Relaxed structures from a DFT study of interstitial H in amorphous In2O3 (in cells of 150 atoms)

They can include metastable forms and reference structures, such as a clean host or a free molecule. Learned potentials proposed many of the starting structures, and made any amorphous part.

A periodic cell (1 H, 60 In and 90 O atoms, charge -1), relaxed in HSE06:
151
Lattice="12.5495 0 0 0 12.5495 0 0 0 12.5495" pbc="T T T"
In 11.522 11.726 0.127
O 10.351 7.507 0.215
In 8.803 6.114 0.316
H 10.151 1.316 0.432
O 10.079 4.333 0.479
O 7.16 4.784 0.496
In 12.381 7.495 0.52
In 5.382 5.707 0.624
O 3.576 4.695 0.747
In 3.248 8.981 0.737
O 5.205 10.198 0.671
O 1.734 2.316 0.875
In 12.215 3.661 0.856
O 10.073 0.511 0.964
O 11.286 9.891 1.037
O 1.93 7.3 1.054
O 7.496 7.749 1.085
In 9.277 9.174 1.086
In 1.837 0.018 1.345
O 7.845 2.421 1.46
In 7.95 0.338 1.805
O 1.94 10.287 2.012
O 12.442 12.247 2.103
O 5.844 12.482 2.086
O 7.989 10.706 2.15
In 2.613 3.604 2.393
In 9.145 3.746 2.384
O 0.699 4.622 2.422
O 9.113 5.878 2.487
O 4.452 2.704 2.732
O 11.138 2.857 2.704
O 12.284 7.786 2.705
O 4.22 8.767 2.687
In 5.875 10.243 2.735
In 12.386 10.127 2.823
O 5.787 5.866 2.853
In 10.995 0.749 3.085
In 1.422 6.561 3.143
O 2.592 0.383 3.226
O 9.323 8.429 3.162
In 7.553 7.054 3.267
O 9.02 0.93 3.482
In 4.623 0.769 3.591
In 5.882 3.797 3.688
O 3.122 5.368 3.691
In 10.646 6.963 3.789
O 10.574 10.97 3.76
In 4.374 7.088 3.883
In 2.755 10.008 4.015
O 7.88 3.783 4.067
O 6.732 8.816 4.11
O 4.572 11.166 4.117
In 8.606 10.149 4.164
O 1.608 2.895 4.361
In 12.154 3.841 4.355
O 2.41 7.951 4.587
O 6.153 1.774 4.733
O 10.454 5.097 4.675
O 0.77 10.632 4.723
O 0.63 5.603 4.911
O 11.954 0.818 5.013
In 1.602 0.88 4.978
O 7.287 11.588 5.112
In 8.045 1.03 5.237
O 7.498 6.308 5.448
O 4.744 4.042 5.542
O 11.308 7.932 5.542
In 2.505 4.42 5.592
In 11.357 11.395 5.58
In 8.764 4.605 5.765
O 3.82 0.795 5.857
O 4.928 7.233 5.885
O 8.784 9.487 6.177
In 4.969 11.431 6.163
O 3.236 10.135 6.252
O 11.718 3.319 6.382
In 0.377 6.984 6.441
O 9.639 12.432 6.441
O 8.87 2.482 6.496
In 5.276 2.199 6.615
In 7.065 8.105 6.583
In 3.23 8.018 6.785
O 1.393 0.04 6.856
In 5.56 5.395 6.869
In 10.877 1.533 7.017
O 2.211 6.026 6.998
In 1.322 10.543 7.167
In 7.94 11.238 7.157
O 6.252 0.227 7.307
O 2.336 3.151 7.271
In 10.354 8.456 7.316
O 6.084 9.969 7.339
O 11.652 10.301 7.253
O 1.317 8.488 7.605
O 6.472 3.606 7.866
O 9.045 4.851 7.862
In 2.623 1.194 8.036
In 11.24 4.535 7.996
O 11.588 6.589 8.053
O 8.575 7.736 8.127
O 6.281 6.773 8.175
O 4.194 5.19 8.471
O 11.799 0.443 8.577
O 4.462 2.031 8.592
In 8.369 2.796 8.589
In 2.162 4.728 8.777
O 3.763 8.53 8.79
O 10.484 2.751 8.955
O 8.599 10.822 9.036
O 3.779 11.855 9.016
In 5.043 10.102 9.243
O 0.299 3.973 9.264
In 7.794 5.841 9.316
O 0.992 10.592 9.341
In 11.385 10.992 9.257
In 5.722 0.61 9.386
O 10.616 8.946 9.441
O 7.74 1.098 9.597
In 5.03 3.773 9.748
In 4.729 6.932 9.822
In 12.399 1.943 9.888
In 1.764 8.57 9.874
In 8.481 8.894 9.906
O 1.887 1.253 10.05
O 2.565 6.591 10.217
O 6.239 8.618 10.184
In 11.066 6.99 10.269
O 8.312 3.811 10.507
O 5.942 5.44 10.643
O 6.001 11.479 10.575
O 3.001 3.949 10.666
In 2.303 11.672 10.654
O 8.706 6.921 10.805
In 8.362 11.945 10.79
In 10.46 4.175 10.922
O 10.468 11.8 10.926
O 0.165 7.995 11.069
O 5.353 2.258 11.237
O 2.915 9.728 11.312
In 3.028 2.214 11.733
O 11.604 2.528 11.707
O 8.267 9.888 11.826
In 2.236 5.66 12.037
In 7.248 2.846 12.091
O 0.872 12.09 12.095
In 6.381 8.805 12.231
O 3.477 0.226 12.349
O 7.389 0.443 12.312
O 0.213 5.414 12.341
O 4.671 7.469 12.35
In 5.448 12.181 12.546

A periodic cell (60 In and 90 O atoms), relaxed in r2SCAN:
150
Lattice="12.5495 0 0 0 12.5495 0 0 0 12.5495" pbc="T T T"
In 5.419 12.191 0.028
In 11.41 11.858 0.163
O 7.152 4.833 0.434
In 8.954 5.955 0.378
In 12.321 7.63 0.506
O 9.976 4.041 0.607
O 3.545 4.714 0.715
In 5.362 5.747 0.67
In 3.263 9.009 0.699
O 5.188 10.203 0.69
O 1.732 2.313 0.871
In 12.196 3.676 0.877
O 1.907 7.351 1.009
O 7.577 7.674 1.04
O 11.321 9.841 0.966
In 9.274 9.197 1.115
O 9.932 0.34 1.158
In 1.818 0.028 1.297
O 7.375 2.515 1.799
In 7.96 0.335 1.874
O 1.955 10.266 1.964
O 12.473 12.232 2.121
O 5.851 12.425 2.118
O 7.963 10.632 2.206
In 2.596 3.618 2.385
O 0.711 4.656 2.406
O 9.225 5.773 2.505
In 9.149 3.521 2.551
O 4.386 2.626 2.681
O 12.243 7.797 2.694
O 4.266 8.768 2.674
O 11.222 2.852 2.762
O 5.808 5.834 2.826
In 12.391 10.136 2.782
In 5.893 10.243 2.799
In 10.941 0.725 3.012
In 1.412 6.589 3.112
O 2.586 0.262 3.226
O 9.348 8.349 3.176
In 7.611 6.935 3.271
O 9.008 1.258 3.507
In 5.981 3.624 3.481
In 4.6 0.719 3.606
O 3.109 5.378 3.663
O 10.543 10.943 3.746
In 4.378 7.064 3.843
In 10.693 6.903 3.865
In 2.759 10.039 3.982
O 7.871 3.874 4.162
O 6.76 8.741 4.169
In 8.654 10.035 4.221
O 4.608 11.15 4.225
O 1.625 2.899 4.369
In 12.18 3.822 4.42
O 2.413 7.97 4.548
O 6.157 1.732 4.687
O 0.751 10.64 4.699
O 10.483 5.069 4.793
In 1.555 0.856 4.923
O 0.598 5.654 4.892
O 11.909 0.847 4.984
O 7.432 11.524 5.059
In 8.046 1 5.271
O 4.785 4.077 5.482
O 7.525 6.33 5.454
In 11.364 11.401 5.549
In 2.571 4.433 5.579
O 11.242 7.921 5.652
In 8.768 4.617 5.84
O 3.752 0.859 5.877
O 4.899 7.238 5.86
O 3.151 10.119 6.239
In 4.773 11.483 6.326
In 6.842 8.201 6.379
O 8.697 9.326 6.392
O 8.936 2.46 6.51
O 11.795 3.342 6.496
In 0.328 6.945 6.5
O 9.65 12.404 6.466
In 5.274 2.262 6.552
In 3.177 8.008 6.744
O 1.351 0.057 6.827
In 5.688 5.425 6.814
In 10.921 1.526 6.953
O 2.207 6.039 6.987
In 1.277 10.549 7.146
O 6.25 0.28 7.183
In 7.88 11.256 7.157
O 2.339 3.226 7.297
O 11.641 10.356 7.263
O 6.014 10.022 7.368
In 10.366 8.503 7.463
O 1.275 8.481 7.63
O 6.517 3.628 7.81
O 9.077 4.804 7.907
In 2.616 1.247 7.968
In 11.227 4.544 8.112
O 6.509 6.867 8.073
O 11.595 6.62 8.21
O 4.291 5.262 8.434
O 11.876 0.575 8.566
O 4.485 2.079 8.556
In 8.335 2.722 8.55
O 3.805 8.509 8.732
In 2.206 4.804 8.788
O 3.833 11.867 8.849
O 9.023 7.487 8.935
O 10.445 2.796 9.136
O 8.511 10.938 9.054
In 5.676 0.57 9.3
O 0.314 4.089 9.348
In 5 10.087 9.349
O 1.039 10.649 9.316
In 11.461 11.173 9.276
O 7.702 0.974 9.42
In 7.903 5.782 9.395
O 10.676 9.228 9.515
In 5.091 3.792 9.719
In 4.803 6.948 9.764
In 1.792 8.595 9.83
In 12.514 2.047 9.897
O 1.967 1.286 10.032
In 8.472 9.139 9.974
O 2.595 6.624 10.201
O 6.32 8.611 10.224
In 10.994 7.221 10.28
O 6.107 5.498 10.539
O 8.037 3.44 10.579
O 3.032 4.019 10.638
O 5.97 11.511 10.616
In 2.303 11.73 10.644
O 9.67 5.609 10.744
In 8.359 12.104 10.834
O 10.438 11.982 10.899
O 0.2 8.018 11.045
In 10.061 3.536 11.123
O 3.059 9.779 11.192
O 5.227 2.287 11.269
In 3.063 2.286 11.755
O 11.732 2.443 11.764
O 8.249 9.968 11.887
In 2.147 5.701 12.023
O 0.805 12.048 12.059
O 3.443 0.218 12.334
In 7.011 2.804 12.314
O 4.676 7.479 12.312
In 6.381 8.807 12.299
O 7.335 0.581 12.36
O 0.086 5.497 12.357
O 10.244 7.575 12.498
